Calculated properties

| crystal | system | functional | work function [eV] |
|---|---|---|---|
| ScHfSn | slab model of the (100) surface, about 8 Å thick ({110} on the underlying tetragonal axes), with Lu for the outermost Sc | MS1 | 3.8 |